Simulation summary

| Crystal | Space group | System | experimental value | Functional | Remark | Result |
|---|---|---|---|---|---|---|
| InAlP2 | Pmn21 | (100) surface, 8.0 Å film | - | GGA-PBE | - | electron affinity (EA) 3.71 eV |
| wurtzite AlP(10-10) surface | P6_3mc | 16.6 Å thick film | - | DFT-LDA | - | specific surface energy 0.95 J/m² |
| Pb3SSeTe | I4mm | - | - | HSE06@PBE | - | theoretical Eg 0.47 eV |
| ferroelectric orthorhombic ZrO2(100) surface | - | 10.6 Å thick film | ZrO2 (amorphous): mean surface energy = 0.5 J/m² (surface in air, drop solution calorimetry) | rigid-ion Morse (force field) | doubtful: the cells may differ in a second way, such as a distortion that only some of them made, so their differences needn't come from the stated change | specific surface energy 2.06 J/m² |
| beta-Ge3N4 | - | point defect H_i^0, supercell size: 28 atoms | - | GGA-PBEsol | - | theoretical widest band gap in the vicinity of the Fermi level 1.959 eV; theoretical electronic gap between occupied and empty levels 0.000 eV |
| SnGeSiN4(010) surface | P2_1/m | 7.8 Å thick film | - | HSE06+D3(BJ) | - | E_vac − E_VBM 6.29 eV |
| Cu2GaScO4 | P-3m1 | point defect Si_Ga, substituted fraction x = 1/4 | - | GGA-PBEsol | - | a-axis lattice constant 3.087 Å; lattice parameter c 11.41 Å; ⟨dNN⟩ (dopant site, 6-fold coordination) 1.859 Å; atomic volume change ΔΩ/Ω0 -0.215 % |
| monoclinic Cr3Se4 | C2/m | (001) surface, 11.4 Å film | - | GGA-PBEsol | - | workfunction 4.82 eV |